When orthorhombic Mn2VO5(102) surface (Pnma) is calculated with r2SCAN+rVV10, the surface energy is 0.85 J/m2.
When Ba2Mg16Ga (R3m) is calculated with DFT-r2SCAN, the formation energy is -0.08 eV/atom.